DFT results

We ran optB88-vdW//r2SCAN+rVV10 on the reaction H2 → H* + H* (opening one of the surface's Si-Si bonds) on Si(100)-2×1:H, with a single H on every dimer atom (1.18 nm² of surface per supercell) (remark: not checked against measurements) and found that its reaction energy (from the separated reactants to the adsorbed products) is -0.25 eV.

We ran r2SCAN+rVV10//rev-vdW-DF2 on the reaction BBr2* → BBr* + Br* on Mo(321) (remark: not checked against measurements) and found that its reaction energy (each species adsorbed separately) is -2.11 eV.

When the reaction cyclo[CCH(O)CHCHCH]* → CCHCHCHCHO* on Rh(211) is calculated with rev-vdW-DF2 (remark: not checked against measurements), the reaction energy (each species adsorbed separately) is -0.95 eV.

When CCCHCHCHCO* dissociation to CCHCHCHCC* + O* at the (111) surface of copper is calculated with r2SCAN+rVV10//rev-vdW-DF2 (remark: not checked against measurements), the reaction energy (each species adsorbed separately) is -0.18 eV.

We ran rev-vdW-DF2//r2SCAN+rVV10 on the ligand transfer F* + BBr3 → Br* + BFBr2, which hands Br to a top Hf atom (originally bonded to 5 F and 3 O) on fluorinated m-HfO₂(1̄11) with 18.3 F/nm² (periodic surface cell, 1.31 nm² in area) (remark: not checked against measurements; a surface atom is also pulled from its site; the starting site has a lower form; the surface is metastable, as it has a lower form) and found that its reaction energy (from the separated reactants to the adsorbed products, before desorption) is -0.27 eV.

When the etch step HBr(g) → Br (on 1 Ti) + H (on 1 O) (HBr splitting its H-Br bond, starting over Ti and O) on TiO₂ termination of the clean tetragonal SrTiO₃(001) surface (periodic surface cell, 1.21 nm² in area) is calculated with r2SCAN+rVV10 (remark: not checked against measurements), the reaction energy (from the separated reactants to the product) is -1.93 eV.

We ran r2SCAN+rVV10//rev-vdW-DF2 on the reaction Mo((CH3)3CN)(N(CH3)2)2* → Mo(N(CH3)2)2* + (CH3)3CN* on Si-terminated tetragonal MoSi2(112) (remark: this method puts whole depositions too far uphill) and found that its reaction energy (each species adsorbed separately) is -0.93 eV.

When the reaction Si-Si + HF → Si-F + H-Si of one molecule with one Si-Si bond in amorphous SiO_x (x = 1.75) in a supercell of composition Si₄₀O₇₀ (mean of representative bonds, n = 3) is calculated with rev-vdW-DF2 on r2SCAN+rVV10 geometries (remark: the same calculation in r2SCAN+rVV10 missed its lab check on reaction energies; the glass is a bond-switching model; many such bonds gave no path), the reaction energy (from the free gas and the empty glass, negative if favourable) is -0.68 eV.

When the reaction [C6H6N]* + MoOF4 → F* + [C6H6N]MoOF3 at a full inhibitor layer of aniline (bound by aniline + OH* → C6H6N* + H2O; 4.5 per nm²) on amorphous Al2O3 with 7.2 OH per nm² (1.11 nm² cell) is calculated with optB88-vdW//r2SCAN+rVV10 (remark: not checked against measurements; one patch of a glass that a learned potential made; the slab has a lower form), the reaction energy (from the separated reactants to the separated products) is -0.02 eV.

We ran r2SCAN+rVV10//rev-vdW-DF2 on the reaction Ti(NH2)Br4* → Ti(NH)Br4* + H* on N/Ti-terminated TiN(100) (remark: this method puts whole depositions too far uphill) and found that its reaction energy (each species adsorbed separately) is 0.68 eV.

When the reaction [C7H5O]* + Hf(NMe2)4 → NMe2* + [C7H5O]Hf(NMe2)3* (Hf(NMe2)4 = tetrakis(dimethylamido)hafnium) at a full inhibitor layer of benzaldehyde (bound by benzaldehyde → C7H5O* + ½ H2; 2.0 per nm²) on bare W(110) (1.48 nm² cell) is calculated with rev-vdW-DF2//r2SCAN+rVV10 (remark: not checked against measurements), the reaction energy (from the separated reactants to the adsorbed products) is -0.93 eV.

When CH₃N* dissociation to CH₂N* + H* at the (0001) surface of cobalt is calculated with RPBE//rev-vdW-DF2 (remark: not checked against measurements), the reaction energy (each species adsorbed separately) is 0.23 eV.